First-principles data

crystal, case, functional, remark, result
amorphous InGaZnO4 (cooled at 270 K/ps), "O atom (neighbours Zn at 2.00 Å (which has 4 O), Ga at 2.01 Å (5 O), In at 2.06 Å (6 O), In at 2.26 Å (5 O)), defect-free, quenched sample 3, rearranged to a lower form, 1 eV broadening, energy scale calibrated to ZnO's measured peak", r²SCAN with a full core hole, not checked against measurements; a learned potential made the glass, "O K-edge XANES peak height (absolute cross section, peak 1 of 3) 0.85 Mb; absolute height of the 2nd of 3 peaks in the oxygen K-edge absorption spectrum 1.01 Mb; O K-edge XANES peak cross-section (peak 3 of 3) 0.38 Mb"
non-crystalline In–Ga–Zn oxide with [In]:[Ga]:[Zn] = 5:1:3, "mean spectrum of 8 random O atoms, sample 2, generated by quenching, no defect introduced, smeared by 1 eV, energy axis anchored to the peak position measured for ZnO", LAK with a full core hole on r²SCAN geometries, not checked against measurements; a learned potential made the glass, "O K-edge XANES peak height (absolute cross section, peak 1 of 2) 0.83 Mb; absolute height of the 2nd of 2 peaks in the oxygen K-edge absorption spectrum 0.82 Mb"
amorphous In-Ga-Zn oxide (In:Ga:Zn = 1:3:2), "O atom (neighbours Ga at 1.83 Å (which has 4 O), Ga at 1.87 Å (4 O), In at 2.30 Å (6 O)), defect-free, quenched sample 3, 1 eV broadening, energy scale calibrated to ZnO's measured peak", r²SCAN with half a core hole, not checked against measurements; a learned potential made the glass, "O K-edge XANES peak height (absolute cross section, peak 1 of 3) 1.04 Mb; absolute height of the 2nd of 3 peaks in the oxygen K-edge absorption spectrum 1.22 Mb; O K-edge XANES peak cross-section (peak 3 of 3) 0.90 Mb"
non-crystalline In–Ga–Zn oxide with [In]:[Ga]:[Zn] = 1:2:1, "O atom (neighbours Ga at 1.85 Å (which has 4 O), Zn at 1.91 Å (4 O), In at 2.15 Å (6 O)), sample 1, generated by quenching, no defect introduced, smeared by 1 eV, energy axis anchored to the peak position measured for ZnO", LAK with a full core hole on r²SCAN geometries, not checked against measurements; a learned potential made the glass, "O K-edge XANES peak height (absolute cross section, peak 1 of 3) 1.38 Mb; absolute height of the 2nd of 3 peaks in the oxygen K-edge absorption spectrum 0.93 Mb; O K-edge XANES peak cross-section (peak 3 of 3) 0.37 Mb"